First-principles data

We ran PBEsol on a neutral arsenic-on-aluminum antisite (site 1 of 2) in monoclinic ordered In0.4Ga0.2Al0.4As (Cm) (30-atom supercell) (remark: doubtful) and found that its net magnetic moment of the simulation cell (spin only) is 0.101 μ_B and its max. atomic spin moment ms is 0.013 μ_B.

When a nitrogen substitutional on oxygen (site 2 of 3) in orthorhombic ordered Zr0.25Ti0.75O2 (C222) (substituted fraction x = 1/24) is calculated with r²SCAN, the net magnetic moment of the simulation cell (spin only) is 1 μ_B and the max. atomic spin moment ms is 0.611 μ_B.

When a silver substitutional on zinc (site 4 of 4) in monoclinic ordered Mg0.375Zn0.625O (Cm) (substituted fraction x = 1/10) is calculated with LDA, the net magnetic moment of the simulation cell (spin only) is 0.990 μ_B and the max. atomic spin moment ms is 0.290 μ_B.

We ran PBEsol+U on a vanadium substitutional on silicon (site 1 of 2) in rhombohedral ordered Mg0.5Zn0.5SiO3 (R3) (substituted fraction x = 1/8) and found that its net magnetic moment of the simulation cell (spin only) is 0.999 μ_B and its max. atomic spin moment ms is 0.995 μ_B.

When a neutral sulfur vacancy in orthorhombic CaSO4 (Pmn2_1) (24-atom supercell) is calculated with PBEsol, the net magnetic moment of the simulation cell (spin only) is 6 μ_B and the max. atomic spin moment ms is 1.581 μ_B.

We ran PBE on Si substituting for B in a sheet of BN (1 in 16) and found that its net magnetic moment of the simulation cell (spin only) is 1 μ_B and its max. atomic spin moment ms is 0.242 μ_B.

When Pb substituting for In in InScO3 (R3c) (1 in 8) is calculated with PBE, the net magnetic moment of the simulation cell (spin only) is 1 μ_B and the max. atomic spin moment ms is 0.146 μ_B.

We ran PBE on Br substituting for Se in a sheet of SnSe2 (7.14% Br) (remark: doubtful) and found that its net magnetic moment of the simulation cell (spin only) is 0.351 μ_B and its max. atomic spin moment ms is 0.014 μ_B.

When a silicon substitutional on nitrogen (site 6 of 6) in trigonal In2GaAl3N6 (P3m1) (substituted fraction x = 1/18) is calculated with r2SCAN+D3(BJ)-ATM, the net magnetic moment of the simulation cell (spin only) is 1 μ_B and the max. atomic spin moment ms is 0.229 μ_B.

When a phosphorus substitutional on selenium (next to 3 Ga) in hexagonal ordered In0.5Ga0.5Se (P6_3mc) (6.25% P doping, -1.5% biaxial strain in the (0001) plane) is calculated with LDA (remark: doubtful), the net magnetic moment of the simulation cell (spin only) is 0.001 μ_B and the max. atomic spin moment ms is 0.000 μ_B.

When a nitrogen substitutional on oxygen (site 6 of 6) in monoclinic ordered W0.5Mo0.5O3 (P2_1/m) (8.33% N-doped) is calculated with optB88-vdW, the net magnetic moment of the simulation cell (spin only) is 1 μ_B and the max. atomic spin moment ms is 0.794 μ_B.

We ran PBE on Fe substituting for Zn in MgCdZn2O4 (Amm2) (25% Fe) (remark: doubtful: the moment doesn't fit the electron count, so bands are partly filled on this k-mesh) and found that its net magnetic moment of the simulation cell (spin only) is 4.272 μ_B and its max. atomic spin moment ms is 3.629 μ_B.